Calculated properties

methylated a-SiO$_2$ slab modeling SiOCH, bearing 2.8 Si-CH$_3$ groups and 1.4 OH groups per nm², reaction O-[C3H9Si]* + Ir(acac)3 → O-Ir(acac)2* + [C3H9Si]acac (Ir(acac)3 = tris(acetylacetonato)iridium) at a full inhibitor layer of (dimethylamino)trimethylsilane (bound by SiMe3(NMe2) + H* → SiC3H9* + C2H7N; 0.7 per nm²), supercell area of 1.45 nm² by HSE06-D3(BJ)//r²SCAN+rVV10 (remark: not checked against measurements; from a constrained structure, not a true saddle; one patch of a glass that a learned potential made; the slab may have a lower form) => E$_{TS}$ − E(separated reactants) 3.30 eV
bare W(110), reaction Mo(cht)(CO)3 → Mo(cht)(CO)2* + CO* (Mo(cht)(CO)3 = tricarbonyl(cycloheptatriene)molybdenum) at a full inhibitor layer of acetic acid (bound by AcOH → C2H3O2* + ½ H2; 7.4 per nm²), 1.48 nm² cell by rev-vdW-DF2//r²SCAN+rVV10 (remark: not checked against measurements; from a constrained structure, not a true saddle) => E$_{TS}$ − E(separated reactants) 6.27 eV, activation barrier from the adsorbed state 6.84 eV, E$_{TS}$(inhibited) − E$_{TS}$(uninhibited), each at its best site 11.49 eV
amorphous Al$_2$O$_3$ with 7.2×10¹⁴ OH/cm², reaction [C2H5S2]* + MoO2Cl2 → Cl* + [C2H5S2]MoO2Cl at a full inhibitor layer of 1,2-ethanedithiol (bound by ethanedithiol + OH* → C2H5S2* + H2O; 2.7 per nm²), supercell area of 1.11 nm² by rev-vdW-DF2//r²SCAN+rVV10 (remark: not checked against measurements; an unconfirmed saddle; one patch of a glass that a learned potential made; the slab has a lower form) => E$_{TS}$ − E(separated reactants) -0.45 eV, activation barrier from the adsorbed state 0.45 eV
amorphous Si3N4 with 4.3 NH2 and 4.3 NH per nm², reaction [C2H3O2]* + Mo(CO)6 → [C2H3O2]Mo(CO)5* + CO at a full inhibitor layer of acetic acid (bound by AcOH + NH2* → C2H3O2* + NH3; 4.3 per nm²), less one molecule per cell,, 1.16 nm² cell by rev-vdW-DF2//r²SCAN+rVV10 (remark: not checked against measurements; its edge-sharing tetrahedra may be unusually reactive; one patch of a glass that a learned potential made; the slab has a lower form) => E$_{TS}$ − E(separated reactants) 0.72 eV, activation barrier from the adsorbed state 1.18 eV, ΔE$_r$ for forming the adsorbed products from the non-interacting reactants 0.18 eV, reaction energy to the fully separated products, referenced to the separated reactants 0.34 eV